Simulation summary

formula; space group; case; method; calculated VBM–CBM gap [eV]; lab value
Al4InAs3Sb2; Cm; -; r2SCAN0; 2.67; -
Li6Sb2Se3S3; P1, No. 1; -; HSE03; 2.36; -
Th2Cu; -; (101) film, about 9 Å thick, with Au for the outermost Cu; DFT-r2SCAN; 0.00; -
HfTiCrN3 (0 1 0); Imm2, No. 44; 4.3 Å thin film; optB88-vdW; 0.00; -
ferroelectric LiNbO3; R3c; -; HSE06@PBE; 5.45; optical gap 3.78 eV
Rb2SbCl6; Fm-3m, No. 225; -; r2SCAN+rVV10; 0.00; -
Ge2NCl; Pmn21; -; rev-vdW-DF2; 0.87; -
CsRbO2; Imm2; -; DFT-PBEsol; 1.73; -